Simulation summary

We ran r2SCAN meta-GGA on tetragonal N2SnU2 (I4/mmm) and found that its size of the spin moment per uranium atom with spin-orbit interaction included is 1.22 Bohr magnetons, its size of the spin moment per tin atom with spin-orbit interaction included is 0.13 Bohr magnetons and its net spin moment with SOC is 2.82 μB per formula unit. When monoclinic AuCl6MnRb (C2) is calculated with r2SCAN+U+rVV10, the size of the spin moment per manganese atom with spin-orbit interaction included is 4.37 Bohr magnetons and the net spin moment with SOC is 5.00 μB per formula unit. When HfFe4Pd (F-43m) is calculated with r2SCAN meta-GGA, the size of the spin moment per hafnium atom with spin-orbit interaction included is 0.43 Bohr magnetons, the size of the spin moment per iron atom with spin-orbit interaction included is 2.68 Bohr magnetons, the size of the spin moment per palladium atom with spin-orbit interaction included is 0.30 Bohr magnetons and the net spin moment with SOC is 9.88 μB per formula unit. We ran r2SCAN+U on orthorhombic copper(II) tantalate (CuTa2O6) (Immm) and found that its size of the spin moment per copper atom with spin-orbit interaction included is 0.70 Bohr magnetons. When tetragonal FeIr4Ru4 (I4/mmm) is calculated with r2SCAN meta-GGA, the size of the spin moment per iron atom with spin-orbit interaction included is 3.01 Bohr magnetons and the net spin moment with SOC is 2.37 μB per formula unit. We ran r2SCAN+U+rVV10 on PuVCl6 (C2/m) and found that its size of the spin moment per plutonium atom with spin-orbit interaction included is 4.19 Bohr magnetons, its size of the spin moment per vanadium atom with spin-orbit interaction included is 2.09 Bohr magnetons and its net spin moment with SOC is 6.85 μB per formula unit. When tetragonal Ir4V3Zn (P4/mmm) is calculated with r2SCAN meta-GGA, the size of the spin moment per vanadium atom with spin-orbit interaction included is 0.72 Bohr magnetons. When monoclinic AcAl2CrO6 (C2/c) is calculated with r2SCAN+U, the size of the spin moment per chromium atom with spin-orbit interaction included is 2.47 Bohr magnetons and the net spin moment with SOC is 3.00 μB per formula unit. When trigonal F6KNp (P-31c) is calculated with r2SCAN meta-GGA, the size of the spin moment per neptunium atom with spin-orbit interaction included is 1.57 Bohr magnetons and the net spin moment with SOC is 1.78 μB per formula unit. We ran r2SCAN meta-GGA on monoclinic La2LiS6U (P21/c) and found that its size of the spin moment per uranium atom with spin-orbit interaction included is 1.06 Bohr magnetons. We ran r2SCAN+U on RbK2NpBr6 (P21/c) and found that its size of the spin moment per neptunium atom with spin-orbit interaction included is 3.65 Bohr magnetons and its net spin moment with SOC is 3.88 μB per formula unit. We ran r2SCAN+U on trigonal F6NiPuTl (P-31c) and found that its size of the spin moment per nickel atom with spin-orbit interaction included is 1.74 Bohr magnetons and its size of the spin moment per plutonium atom with spin-orbit interaction included is 4.24 Bohr magnetons.